Relaxed structures from a DFT study of interstitial H near the interface of amorphous Al2O3 on monolayer MoS2

They can include metastable forms and reference structures, such as a clean host or a free molecule. Learned potentials proposed many of the starting structures, and made any amorphous part.

A periodic cell (Al60H9Mo16O94S32, charge -1), relaxed in r2SCAN+rVV10:
211
Lattice="12.6898 0 0 0 10.9897 0 0 0 19.6064" pbc="T T T"
S 3.648 1.541 1.517
S 6.809 1.539 1.505
S 9.988 1.536 1.508
S 2.058 4.292 1.544
S 5.233 4.288 1.527
S 8.403 4.296 1.537
S 11.579 4.297 1.528
S 0.463 7.024 1.524
S 3.661 7.02 1.529
S 9.977 7.003 1.537
S 2.073 9.766 1.529
S 5.235 9.768 1.516
S 8.37 9.791 1.468
S 11.57 9.785 1.489
S 0.456 1.545 1.578
S 6.835 7.014 1.552
Mo 9.972 8.884 2.964
Mo 2.067 0.621 3.077
Mo 5.231 0.616 3.071
Mo 8.393 0.611 3.053
Mo 11.565 0.604 3.073
Mo 0.478 3.375 3.099
Mo 3.647 3.368 3.087
Mo 6.813 3.352 3.078
Mo 9.992 3.358 3.075
Mo 2.061 6.119 3.082
Mo 5.239 6.104 3.099
Mo 8.434 6.095 3.141
Mo 11.553 6.11 3.118
Mo 0.448 8.863 3.062
Mo 3.661 8.852 3.078
Mo 6.832 8.871 3.072
S 0.467 1.52 4.643
S 3.651 1.527 4.628
S 6.819 1.514 4.634
S 9.981 1.518 4.615
S 2.065 4.299 4.647
S 5.235 4.267 4.65
S 11.579 4.271 4.623
S 0.48 7.044 4.64
S 3.649 7.028 4.645
S 11.531 9.737 4.608
S 2.046 9.758 4.598
S 5.244 9.778 4.633
S 8.438 9.75 4.611
S 8.401 4.235 4.653
S 6.817 7.043 4.657
S 9.999 6.816 4.878
H 10.032 5.676 5.718
H 1.975 10.696 6.569
H 8.246 7.207 6.83
H 8.985 1.796 7.003
H 3.189 2.373 7.307
O 2.223 2.682 7.371
O 11.345 3.567 7.365
O 2.255 10.955 7.462
O 11.629 6.633 7.724
O 8.48 7.003 7.75
O 10.52 9.213 7.703
O 12.321 0.696 7.844
O 4.705 2.094 7.794
O 9.411 1.643 7.852
O 0.733 8.945 7.878
O 6.636 4.618 8.036
Al 11.183 2.059 8.14
O 3.845 4.844 8.11
Al 11.988 4.939 8.143
O 1.057 5.391 8.071
Al 1.312 1.365 8.235
Al 10.211 7.615 8.216
Al 11.983 9.927 8.23
Al 0.754 7.193 8.305
O 2.714 7.625 8.328
Al 5.242 3.662 8.407
O 4.534 9.946 8.446
Al 2.192 4.111 8.472
Al 2.499 9.428 8.47
Al 7.109 6.138 8.624
O 5.602 7.193 8.598
Al 5.148 0.664 8.696
Al 3.947 6.469 8.77
O 6.819 1.119 9.138
O 0.488 2.821 9.234
Al 8.539 1.446 9.409
Al 5.516 8.784 9.383
O 2.337 1.151 9.674
O 10.821 1.981 9.907
O 11.566 4.875 9.879
O 10.099 7.269 9.922
O 0.236 7.357 10.02
O 12.012 9.956 10.023
O 9.347 0.081 10.189
O 5.254 3.446 10.208
O 2.632 3.82 10.16
O 2.152 9.701 10.247
O 7.592 6.247 10.33
O 6.883 9.395 10.26
O 4.848 0.601 10.511
O 3.702 6.214 10.534
O 8.012 2.619 10.648
Al 1.621 2.452 10.656
Al 11.788 3.295 10.664
Al 11.184 0.337 10.815
Al 11.528 6.446 10.77
Al 6.194 1.975 10.869
O 4.644 8.62 10.906
Al 0.569 8.897 10.916
Al 3.119 0.196 10.956
Al 3.995 4.505 11.121
Al 8.225 10.142 11.115
Al 8.934 7.194 11.339
O 0.095 1.015 11.392
Al 3.418 7.606 11.649
O 0.501 3.311 11.847
Al 6.835 5.659 11.801
Al 5.622 9.999 11.764
O 9.168 8.881 11.873
O 7.048 0.226 12.014
O 10.565 3.56 12.037
O 2.601 1.724 12.143
Al 8.842 3.17 12.07
O 10.231 6.262 12.119
O 1.76 7.986 12.154
O 5.315 5.019 12.309
O 12.567 5.759 12.27
O 12.05 8.474 12.335
O 3.904 10.404 12.431
O 10.626 10.889 12.515
O 5.861 2.332 12.639
O 2.875 4.435 12.651
O 7.708 4.363 12.69
O 7.739 6.844 12.759
Al 0.736 1.608 12.913
Al 1.005 4.49 13.109
Al 10.949 4.972 13.102
Al 10.559 9.178 13.06
O 8.814 1.855 13.214
Al 0.461 7.225 13.153
O 6.209 9.07 13.197
O 4.013 7.182 13.329
Al 7.078 1.295 13.635
Al 3.206 2.757 13.628
Al 10.315 1.111 13.726
Al 6.081 3.866 13.709
O 1.404 0.089 13.771
Al 3.142 10.87 13.885
Al 3.393 5.645 14.03
O 11.997 1.609 14.095
O 1.478 2.909 14.149
Al 8.119 5.77 14.117
O 1.562 5.933 14.159
Al 4.92 8.441 14.184
O 12.186 4.397 14.325
O 9.641 4.83 14.324
O 4.332 3.935 14.506
O 9.457 8.7 14.486
O 3.739 1.341 14.667
O 12.094 7.199 14.685
O 6.875 2.665 14.836
O 6.563 5.301 14.816
Al 7.499 9.189 14.776
O 6.951 10.951 14.819
O 3.677 9.548 14.943
O 11.697 9.803 14.908
Al 0.266 10.984 15.096
O 9.773 0.49 15.233
Al 12.597 2.875 15.403
O 6.038 8.29 15.516
Al 0.059 5.688 15.687
O 8.475 6.612 15.729
O 3.654 5.931 15.82
Al 10.135 7.177 15.78
Al 12.547 8.422 16.011
Al 10.037 9.853 16.042
Al 9.914 4.391 16.054
O 1.172 9.65 16.127
O 0.513 1.327 16.261
O 10.811 2.865 16.251
Al 4.407 4.388 16.285
Al 4.088 1.48 16.42
O 11.012 5.718 16.415
O 8.253 9.672 16.448
O 0.682 4.159 16.499
Al 2.888 9.573 16.52
Al 7.025 2.798 16.605
Al 7.098 5.554 16.604
O 0.968 7.041 16.644
Al 7.072 0.067 16.667
Al 9.86 1.442 16.71
O 3.351 3.05 16.829
O 8.34 4.176 16.792
O 10.903 8.4 16.782
O 5.742 1.365 16.892
O 5.908 4.135 17.058
Al 2.647 6.668 17.127
O 3.013 0.245 17.204
O 8.166 1.486 17.162
Al 5.579 8.125 17.209
O 3.646 8.19 17.332
O 10.587 0.037 17.487
Al 1.973 3.861 17.645
Al 1.369 0.834 17.696
O 6.326 6.692 17.683
O 5.95 9.834 17.704
H 11.35 10.862 18.074
O 2.669 5.322 18.194
H 5.508 10.234 18.463
O 1.524 2.399 18.574
O 0.36 10.762 18.58
H 0.604 10.225 19.337
H 1.053 2.384 19.432

A periodic cell (Al60H9Mo16O94S32, charge -1), relaxed in r2SCAN+rVV10:
211
Lattice="12.6898 0 0 0 10.9897 0 0 0 19.6064" pbc="T T T"
S 12.25 3.834 1.43
S 1.207 6.678 1.419
S 4.32 1.125 1.499
S 7.494 1.145 1.514
S 10.662 1.12 1.522
S 2.754 3.881 1.477
S 5.917 3.887 1.487
S 9.08 3.91 1.528
S 4.335 6.648 1.468
S 7.509 6.635 1.524
S 2.735 9.388 1.505
S 5.91 9.384 1.511
S 9.086 9.366 1.543
S 1.143 1.082 1.562
S 10.626 6.65 1.558
S 12.208 9.341 1.577
Mo 12.326 5.716 2.871
Mo 1.158 2.968 3.027
Mo 4.328 2.968 3.041
Mo 2.742 5.732 3.01
Mo 5.883 5.718 3.045
Mo 2.749 0.212 3.081
Mo 5.9 0.227 3.068
Mo 9.067 0.229 3.078
Mo 12.229 0.201 3.102
Mo 7.488 2.986 3.067
Mo 10.673 2.97 3.054
Mo 9.057 5.732 3.138
Mo 1.164 8.444 3.058
Mo 4.319 8.464 3.056
Mo 7.477 8.475 3.079
Mo 10.614 8.442 3.168
S 12.271 3.958 4.527
S 1.14 1.156 4.614
S 4.322 1.151 4.623
S 7.478 1.158 4.628
S 10.657 1.159 4.635
S 2.735 3.907 4.567
S 5.888 3.891 4.612
S 9.084 3.868 4.639
S 1.11 6.605 4.569
S 4.294 6.629 4.604
S 7.407 6.636 4.627
S 2.734 9.36 4.625
S 5.886 9.387 4.63
S 9.02 9.43 4.662
S 12.261 9.357 4.658
S 10.256 6.829 5.029
H 11.395 6.181 5.313
H 1.797 10.879 6.581
H 8.233 7.017 6.79
H 8.65 1.658 6.91
H 3.014 2.461 7.318
O 11.182 3.683 7.296
O 2.052 2.788 7.38
O 2.057 0.09 7.49
O 9.152 1.702 7.729
O 10.389 9.284 7.701
O 12.115 0.815 7.81
O 4.538 2.223 7.802
O 11.501 6.689 7.766
O 8.363 7.046 7.755
O 0.566 9.042 7.906
Al 10.905 2.154 7.995
O 6.503 4.735 8.032
O 3.733 4.984 8.061
O 0.918 5.489 8.077
Al 11.859 4.972 8.193
Al 10.071 7.681 8.212
Al 11.823 10.042 8.238
Al 1.087 1.505 8.254
Al 0.583 7.282 8.324
O 2.558 7.74 8.331
Al 5.111 3.784 8.405
Al 2.104 4.257 8.409
O 4.373 10.077 8.428
Al 2.316 9.539 8.469
Al 6.965 6.255 8.629
O 5.457 7.32 8.592
Al 5.004 0.788 8.69
Al 3.808 6.599 8.757
O 6.666 1.259 9.142
O 0.296 2.935 9.242
Al 8.419 1.607 9.395
Al 5.338 8.911 9.374
O 2.092 1.28 9.707
O 10.478 2.111 9.751
O 11.394 4.897 9.909
O 9.945 7.364 9.924
O 0.052 7.451 10.034
O 11.854 10.116 10.039
O 2.52 3.981 10.102
O 9.13 0.167 10.167
O 5.109 3.594 10.208
O 1.964 9.825 10.247
O 7.416 6.378 10.34
O 6.687 9.522 10.268
O 4.658 0.741 10.494
O 3.556 6.347 10.522
Al 1.5 2.679 10.628
O 7.838 2.744 10.652
Al 11.614 3.232 10.666
Al 10.878 0.433 10.78
Al 11.348 6.485 10.755
Al 2.933 0.328 10.942
Al 6.035 2.102 10.862
O 4.444 8.761 10.89
Al 0.377 8.996 10.917
Al 3.852 4.648 11.121
Al 8.023 10.251 11.131
Al 8.77 7.302 11.336
O 12.288 1.38 11.374
Al 3.232 7.733 11.636
O 0.378 3.493 11.823
Al 6.658 5.795 11.81
Al 5.424 10.13 11.755
O 8.987 8.988 11.867
O 6.849 0.354 12.012
O 2.379 1.86 12.118
Al 8.652 3.297 12.078
O 10.393 3.608 12.055
O 10.035 6.324 12.099
O 1.573 8.103 12.146
O 5.136 5.16 12.326
O 12.376 5.891 12.278
O 11.869 8.623 12.35
O 3.708 10.549 12.423
O 10.376 0.014 12.51
O 5.659 2.462 12.631
O 2.702 4.569 12.637
O 7.516 4.487 12.694
O 7.565 6.971 12.771
Al 0.489 1.798 12.865
Al 0.822 4.642 13.108
Al 10.756 5.054 13.091
Al 10.369 9.307 13.082
O 8.592 1.984 13.22
Al 0.263 7.358 13.151
O 6.006 9.196 13.187
O 3.819 7.316 13.321
Al 6.867 1.424 13.633
Al 2.994 2.888 13.622
O 1.154 0.23 13.676
Al 10.101 1.247 13.709
Al 5.881 3.994 13.711
Al 2.897 0.009 13.857
Al 3.208 5.778 14.027
O 11.783 1.743 14.094
O 1.27 3.048 14.139
Al 7.927 5.885 14.121
O 1.377 6.07 14.156
Al 4.709 8.585 14.174
O 11.991 4.528 14.323
O 9.445 4.937 14.322
O 4.126 4.055 14.513
O 9.244 8.819 14.491
O 3.491 1.462 14.662
O 11.895 7.332 14.681
O 6.73 0.087 14.81
O 6.66 2.789 14.838
O 6.365 5.425 14.818
Al 7.286 9.314 14.767
O 3.457 9.691 14.925
O 11.472 9.94 14.878
Al 0.044 0.141 15.041
O 9.555 0.624 15.218
Al 12.389 3.007 15.4
O 5.822 8.418 15.507
Al 12.536 5.825 15.685
O 8.275 6.726 15.736
O 3.454 6.059 15.821
Al 9.925 7.314 15.781
Al 12.338 8.563 15.994
Al 9.815 9.99 16.037
Al 9.704 4.522 16.059
O 0.965 9.786 16.055
O 0.312 1.45 16.237
O 10.602 2.996 16.256
Al 4.189 4.509 16.293
Al 3.853 1.599 16.416
O 10.804 5.853 16.413
O 8.031 9.801 16.441
O 0.468 4.296 16.491
Al 2.664 9.707 16.504
Al 6.806 2.929 16.604
Al 6.888 5.683 16.606
O 0.758 7.181 16.642
Al 6.849 0.197 16.653
Al 9.635 1.576 16.695
O 3.13 3.169 16.84
O 8.128 4.301 16.797
O 10.698 8.543 16.772
O 5.512 1.492 16.882
O 5.694 4.267 17.063
Al 2.435 6.798 17.12
O 2.774 0.373 17.218
O 7.942 1.614 17.152
Al 5.361 8.256 17.2
O 3.43 8.324 17.317
O 10.343 0.168 17.484
Al 1.752 3.989 17.635
Al 1.118 0.959 17.706
O 6.12 6.831 17.681
O 5.721 9.973 17.686
H 11.151 0.009 18.017
O 2.455 5.446 18.185
H 5.228 10.41 18.389
O 0.089 10.831 18.493
O 1.23 2.546 18.567
H 0.165 10.393 19.346
H 0.669 2.671 19.352

A periodic cell (Al60H9Mo16O94S32, charge +1), relaxed in r2SCAN+rVV10:
211
Lattice="12.6898 0 0 0 10.9897 0 0 0 19.6064" pbc="T T T"
S 3.579 1.646 1.5
S 6.747 1.646 1.5
S 9.917 1.645 1.511
S 1.979 4.387 1.525
S 5.158 4.389 1.5
S 8.329 4.393 1.5
S 11.511 4.392 1.499
S 0.405 7.139 1.482
S 3.586 7.129 1.493
S 6.745 7.137 1.507
S 9.908 7.148 1.501
S 2.006 9.878 1.512
S 5.168 9.882 1.502
S 8.329 9.886 1.506
S 11.475 9.889 1.521
S 0.374 1.658 1.576
Mo 11.507 6.231 3.044
Mo 0.389 8.964 3.047
Mo 1.995 0.733 3.061
Mo 5.163 0.728 3.058
Mo 8.326 0.729 3.063
Mo 11.491 0.724 3.086
Mo 0.396 3.496 3.097
Mo 3.576 3.475 3.067
Mo 6.745 3.475 3.062
Mo 9.92 3.487 3.06
Mo 1.993 6.228 3.051
Mo 5.162 6.215 3.063
Mo 8.33 6.22 3.06
Mo 3.591 8.955 3.057
Mo 6.75 8.969 3.067
Mo 9.908 8.973 3.073
S 0.403 1.646 4.637
S 3.582 1.637 4.61
S 6.741 1.645 4.622
S 9.907 1.658 4.619
S 1.997 4.413 4.629
S 5.161 4.385 4.625
S 8.331 4.39 4.622
S 11.494 4.427 4.609
S 0.404 7.139 4.605
S 3.577 7.13 4.62
S 6.746 7.134 4.624
S 9.921 7.137 4.614
S 1.984 9.865 4.572
S 5.161 9.887 4.62
S 8.325 9.891 4.631
S 11.507 9.875 4.63
H 2.041 10.614 6.536
H 8.392 6.867 6.759
H 9.225 2.064 7.093
H 3.269 2.347 7.283
O 2.288 2.65 7.319
O 11.359 3.557 7.35
O 2.324 10.888 7.425
O 11.648 6.636 7.667
O 8.539 6.887 7.719
O 12.397 0.642 7.819
O 4.737 2.04 7.752
O 0.767 8.882 7.795
O 9.568 1.635 7.885
O 10.478 9.227 7.862
O 6.675 4.555 8.024
O 1.083 5.361 8.031
O 3.883 4.797 8.087
Al 12.014 4.934 8.107
Al 1.413 1.316 8.174
Al 11.382 2.09 8.247
Al 10.217 7.457 8.236
Al 0.849 7.157 8.296
O 2.761 7.581 8.305
Al 12.143 9.919 8.253
Al 5.274 3.601 8.39
Al 2.229 4.075 8.429
H 9.868 9.775 8.407
O 4.577 9.881 8.428
Al 2.626 9.391 8.457
Al 7.134 6.068 8.636
O 5.648 7.139 8.581
Al 5.189 0.616 8.669
Al 3.994 6.418 8.757
O 6.862 1.071 9.078
O 0.477 2.732 9.137
Al 8.573 1.402 9.364
Al 5.577 8.729 9.377
O 2.398 1.119 9.63
O 11.587 4.887 9.848
O 10.121 7.266 9.933
O 10.917 1.934 10.006
O 0.276 7.337 9.982
O 12.067 9.905 10.003
O 9.398 10.953 10.031
O 2.602 3.768 10.125
O 5.257 3.373 10.183
O 6.959 9.332 10.226
O 2.203 9.664 10.206
O 7.629 6.21 10.33
O 4.897 0.544 10.481
O 3.727 6.158 10.508
Al 1.595 2.372 10.617
O 8.055 2.548 10.628
Al 11.744 3.355 10.719
Al 11.307 0.303 10.831
Al 11.573 6.457 10.793
Al 3.159 0.175 10.944
Al 6.225 1.919 10.857
O 4.7 8.565 10.893
Al 0.648 8.855 10.916
Al 3.993 4.437 11.093
Al 8.284 10.109 11.089
O 0.259 0.883 11.373
Al 8.949 7.179 11.372
Al 3.476 7.545 11.639
O 0.485 3.241 11.813
Al 6.847 5.628 11.798
Al 5.662 9.954 11.76
O 9.215 8.865 11.886
O 7.098 0.182 11.978
O 10.543 3.595 12.042
O 2.642 1.688 12.116
Al 8.841 3.139 12.066
O 10.272 6.276 12.129
O 1.814 7.94 12.126
O 12.603 5.715 12.236
O 5.327 4.962 12.274
O 12.099 8.422 12.294
O 3.94 10.366 12.41
O 10.66 10.864 12.47
O 5.899 2.28 12.62
O 2.889 4.38 12.619
O 7.716 4.33 12.682
O 7.749 6.814 12.761
Al 0.798 1.542 12.908
Al 1.024 4.434 13.08
Al 10.954 4.983 13.124
Al 0.517 7.172 13.133
Al 10.63 9.146 13.086
O 8.842 1.819 13.201
O 6.23 9.032 13.196
O 4.052 7.124 13.316
Al 7.107 1.256 13.629
Al 3.233 2.71 13.605
Al 10.34 1.072 13.704
Al 6.101 3.823 13.692
O 1.448 0.04 13.785
Al 3.184 10.823 13.873
Al 3.417 5.59 14.012
O 12.025 1.563 14.055
O 1.498 2.863 14.117
Al 8.113 5.75 14.132
O 1.593 5.882 14.125
Al 4.942 8.387 14.181
O 12.202 4.362 14.299
O 9.645 4.833 14.329
O 4.351 3.892 14.48
O 9.483 8.645 14.491
O 12.137 7.152 14.645
O 3.771 1.299 14.651
O 6.896 2.627 14.824
O 6.561 5.261 14.813
Al 7.514 9.146 14.77
O 11.729 9.743 14.82
O 6.978 10.911 14.806
O 3.678 9.486 14.927
Al 0.276 10.945 15.079
O 9.806 0.437 15.206
Al 12.607 2.838 15.376
O 6.055 8.247 15.514
Al 0.075 5.649 15.667
O 8.459 6.587 15.749
O 3.667 5.878 15.81
Al 10.117 7.15 15.79
Al 9.925 4.362 16.05
Al 12.566 8.368 15.967
Al 10.043 9.813 16.034
O 0.511 1.292 16.239
O 10.82 2.831 16.211
O 1.15 9.633 16.18
Al 4.434 4.34 16.259
Al 4.103 1.439 16.408
O 11.024 5.697 16.399
O 8.269 9.633 16.444
O 0.693 4.12 16.471
Al 2.89 9.527 16.504
Al 7.043 2.76 16.594
Al 7.1 5.516 16.615
O 0.991 7.006 16.614
Al 7.087 0.028 16.656
Al 9.875 1.408 16.677
O 3.367 3.012 16.81
O 8.354 4.143 16.792
O 10.936 8.376 16.756
O 5.758 1.323 16.885
O 8.187 1.447 17.14
O 5.923 4.091 17.056
Al 2.664 6.621 17.113
O 3.02 0.202 17.189
Al 5.588 8.087 17.206
O 3.653 8.151 17.325
O 10.61 0.008 17.463
Al 1.985 3.822 17.616
Al 1.37 0.786 17.669
O 6.324 6.653 17.697
O 5.968 9.798 17.699
H 11.373 10.862 18.057
O 2.653 5.286 18.198
H 5.457 10.237 18.389
O 1.529 2.359 18.547
O 0.357 10.824 18.686
H 0.56 9.941 18.998
H 1.008 2.362 19.373

A periodic cell (Al60H9Mo16O94S32, net moment 1 μB), relaxed in r2SCAN+rVV10:
211
Lattice="12.6898 0 0 0 10.9897 0 0 0 19.6064" pbc="T T T"
S 3.086 2.299 1.485
S 6.243 2.3 1.475
S 9.411 2.293 1.48
S 12.569 2.309 1.55
S 1.48 5.049 1.502
S 4.654 5.047 1.479
S 7.817 5.053 1.465
S 11.006 5.053 1.478
S 3.084 7.787 1.48
S 6.241 7.795 1.486
S 9.406 7.809 1.475
S 12.594 7.801 1.465
S 1.511 10.532 1.516
S 4.67 10.536 1.485
S 7.825 10.54 1.484
S 10.977 10.543 1.494
Mo 1.502 1.395 3.046
Mo 4.665 1.381 3.037
Mo 7.821 1.384 3.035
Mo 3.073 4.13 3.042
Mo 6.242 4.132 3.032
Mo 9.395 4.136 3.017
Mo 1.486 6.886 3.032
Mo 4.663 6.871 3.042
Mo 7.826 6.877 3.028
Mo 11.001 6.903 3.019
Mo 3.101 9.606 3.043
Mo 6.248 9.622 3.045
Mo 9.408 9.632 3.047
Mo 12.566 9.618 3.033
Mo 10.985 1.373 3.054
Mo 12.591 4.148 3.062
S 10.976 5.079 4.547
S 3.092 2.297 4.586
S 6.243 2.303 4.592
S 9.401 2.31 4.586
S 12.589 2.302 4.605
S 4.662 5.039 4.597
S 7.825 5.049 4.584
S 1.494 5.065 4.6
S 3.077 7.783 4.599
S 6.25 7.788 4.598
S 9.414 7.798 4.584
S 12.59 7.797 4.585
S 1.484 10.523 4.556
S 4.668 10.542 4.601
S 7.825 10.546 4.602
S 10.999 10.538 4.601
H 1.763 0.252 6.518
H 10.59 4.372 6.582
H 8.109 7.564 6.791
H 8.954 2.168 7.033
H 2.959 2.976 7.295
O 1.978 3.288 7.343
O 2.047 0.54 7.405
O 11.087 4.212 7.4
O 11.376 7.214 7.75
O 8.259 7.512 7.748
O 10.268 9.78 7.689
O 12.088 1.258 7.826
O 4.434 2.69 7.774
O 9.293 2.298 7.928
O 0.488 9.553 7.879
Al 1.095 1.92 8.143
O 6.4 5.194 8.056
O 3.62 5.448 8.102
O 0.833 6 8.092
Al 9.948 8.195 8.236
Al 11.72 10.502 8.235
Al 11.096 2.651 8.336
Al 11.804 5.594 8.27
Al 0.533 7.819 8.322
O 2.463 8.224 8.33
Al 5.003 4.243 8.406
Al 2 4.726 8.42
O 4.278 10.531 8.447
Al 2.271 10.033 8.47
Al 6.858 6.719 8.645
O 5.353 7.783 8.61
Al 4.899 1.256 8.672
Al 3.701 7.072 8.778
O 6.57 1.709 9.102
O 0.059 3.389 9.101
Al 8.282 2.054 9.421
Al 5.257 9.375 9.395
O 2.002 1.757 9.638
O 11.241 5.5 9.928
O 10.521 2.609 10.033
O 9.807 7.901 9.952
O 12.653 7.959 10.02
O 11.73 10.551 10.024
O 2.264 4.384 10.121
O 9.07 0.677 10.208
O 4.937 4.03 10.201
O 1.886 10.312 10.236
O 6.61 9.984 10.287
O 7.305 6.845 10.359
O 4.55 1.231 10.47
O 3.39 6.789 10.522
Al 1.208 3.016 10.608
O 7.707 3.212 10.663
Al 11.363 3.975 10.809
Al 11.231 7.122 10.835
Al 2.827 0.834 10.941
Al 10.9 0.906 10.858
Al 5.885 2.565 10.88
O 4.365 9.195 10.908
Al 0.304 9.505 10.919
Al 3.656 5.069 11.104
Al 7.94 10.752 11.145
O 12.53 1.593 11.372
Al 8.618 7.818 11.376
Al 3.131 8.186 11.646
O 0.149 3.913 11.824
Al 6.508 6.265 11.82
Al 5.33 10.57 11.788
O 8.87 9.497 11.928
O 6.731 0.822 12.023
O 2.273 2.323 12.116
Al 8.482 3.772 12.116
O 10.186 4.226 12.121
O 9.925 6.915 12.163
O 1.477 8.594 12.151
O 4.983 5.603 12.3
O 12.256 6.362 12.278
O 11.754 9.045 12.316
O 3.618 0.037 12.409
O 10.345 0.487 12.539
O 5.542 2.926 12.645
O 2.552 5.007 12.624
O 7.367 4.968 12.725
O 7.408 7.45 12.784
Al 0.439 2.186 12.915
Al 0.686 5.082 13.107
Al 10.289 9.763 13.124
O 8.488 2.438 13.231
Al 10.61 5.639 13.17
Al 0.19 7.816 13.162
O 5.893 9.656 13.228
O 3.716 7.763 13.319
Al 2.885 3.346 13.613
Al 9.993 1.7 13.74
Al 6.745 1.886 13.655
Al 5.745 4.463 13.725
O 1.091 0.67 13.767
Al 2.833 0.462 13.867
Al 3.096 6.223 14.016
O 11.674 2.213 14.075
O 1.149 3.501 14.129
O 1.273 6.518 14.137
Al 7.761 6.393 14.16
Al 4.602 9.012 14.206
O 11.86 5.006 14.337
O 9.296 5.482 14.368
O 3.991 4.528 14.512
O 9.138 9.26 14.531
O 3.415 1.927 14.651
O 11.818 7.787 14.678
O 6.627 0.552 14.837
O 6.542 3.26 14.848
O 6.208 5.901 14.836
Al 7.168 9.778 14.802
O 3.342 10.126 14.929
O 11.369 10.377 14.863
Al 12.632 0.569 15.084
O 9.454 1.075 15.243
Al 12.257 3.466 15.398
O 5.708 8.885 15.546
Al 12.407 6.282 15.709
O 3.344 6.544 15.803
O 8.093 7.22 15.79
Al 9.744 7.791 15.842
Al 12.222 8.994 16.008
Al 9.566 4.997 16.086
O 0.83 10.234 16.123
Al 9.704 10.451 16.069
O 0.168 1.911 16.244
O 10.466 3.466 16.244
Al 4.042 4.987 16.314
Al 3.75 2.063 16.41
O 10.665 6.336 16.432
O 0.336 4.746 16.506
Al 2.551 10.161 16.508
O 7.924 10.265 16.471
Al 6.678 3.389 16.619
Al 6.731 6.142 16.638
Al 6.736 0.657 16.688
Al 9.521 2.04 16.717
O 0.642 7.619 16.662
O 2.997 3.62 16.816
O 7.99 4.772 16.817
O 10.588 9.007 16.793
O 5.402 1.95 16.898
O 5.553 4.718 17.07
Al 2.333 7.257 17.113
O 2.667 0.831 17.192
O 7.829 2.08 17.169
Al 5.237 8.72 17.237
O 3.309 8.789 17.335
O 10.248 0.637 17.5
Al 1.634 4.436 17.641
Al 1.023 1.422 17.684
O 5.957 7.276 17.72
O 5.621 10.428 17.731
H 11.024 0.476 18.077
O 2.397 5.881 18.147
H 5.15 10.843 18.465
O 12.676 0.384 18.573
O 1.167 2.984 18.573
H 0.26 10.807 19.298
H 0.618 2.984 19.384
